[MACE-MPA-0 (machine-learned potential)] trigonal VTi₂Si₂C₅ in P3m1, no. 156, keeping the NbTi₂Si₂C₅ lattice: G_Hill = 68.44 GPa, VRH Young's modulus = 174.5 GPa, elastic modulus C11 = 268.3 GPa, elastic modulus C12 = 103.8 GPa, elastic modulus C13 = 64.01 GPa, elastic modulus C33 = 189.8 GPa
[PET-OMat-S (machine-learned potential)] AuPbSb in F-43m: wavenumber of the lowest-lying optical phonon at the Brillouin zone centre (negative if imaginary) = 57.00 1/cm
[r2SCAN meta-GGA] tetragonal radium chromium sulfide (RaCrS₂) in P4/nmm, no. 129, antiferromagnetic order between adjacent (100) planes: mean atomic volume = 25.4 A^3/atom
[HSE06 hybrid DFT] cubic Ca-Cu-In compound CaCu₄In in F4̄3m, no. 216, under 4 GPa: DOS near E_F (about ±0.2 eV) = 0.324 states/eV per atom
[DFT (PBEsol)] tetragonal Ni-Ag-Sn compound Ni₃Ag₃Sn₂ in P4mm, no. 99, (001)-plane biaxial strain: -3.6% (remark: doubtful): energy difference ΔE with respect to the unstrained lattice = 10.17 meV atom⁻¹
[MACE-MPA-0 (machine-learned potential)] tetragonal Pd-In-Sn compound Pd₂InSn in P4/mmm, no. 123: mean atomic volume = 19.1 A^3/atom
[BLYP] tetragonal lutetium tin oxide (LuSnO) in P4/nmm, no. 129: DOS near E_F (about ±0.2 eV) = 0.234 states/eV per atom
[MACE-MPA-0 (machine-learned potential)] cubic Nb-Ga compound Nb₁₅Ga in Pm3̄m, no. 221: wavenumber of the lowest-lying optical phonon at the Brillouin zone centre (negative if imaginary) = 97.96 1/cm